Within r2SCAN+rVV10, ordered MoS0.5Te1.5 [Imm2, No. 44] is found to have a theoretical largest spacing between adjacent energy levels near the Fermi level of 0.656 eV and a theoretical energy gap between occupied and unoccupied states of 0.656 eV.